ZnTe (zinc telluride), Hf_Zn center by DD-RSH-CAM → d_min(Hf–Zn), q = -1 2.70 angstrom, displacement of Hf from the lattice site in charge state -1 0.30 angstrom, d_min(Hf–Te), q = -2 2.66 angstrom, displacement of Hf from the lattice site in charge state -2 0.65 angstrom